| Formula | Space group | System | Method | Remark | Average magnitude of the atomic magnetic moments [μ_B] | Maximum magnitude of the on-site magnetic moment [μ_B] |
|---|---|---|---|---|---|---|
| dicobalt silicide (Co2Si) | Pnma | random distribution of cobalt vacancies, defect concentration 18% on the Co sublattice, 12.0 per 100 sites overall, FM starting configuration | LDA on PBEsol geometries | any ferromagnetism of this host is weak, and may not be real; a cell changed shape, which a film might not allow | 0.02 | 0.37 |